At the DD-PBE0 on HSE06 geometries level, Ru on Zn's site in wurtzite ZnO in P63mc (charge +1, spin 5/2, about C3v symmetry) shows a net spin on all the O atoms of 1.14 electrons, a net spin on all the Ru atoms of 3.77 electrons and a net spin on all the Zn atoms of 0.09 electrons.
According to r2SCAN on HSE06 geometries, Sc_Si in alpha-quartz SiO₂ in P3₂21 (charge 0, spin 1/2, about C1 symmetry) (remark: HSE06, which gave the structure, may spread the hole too far) has a net spin on all the O atoms of 1.04 electrons, a net spin on all the Sc atoms of -0.02 electrons and a net spin on all the Si atoms of -0.01 electrons.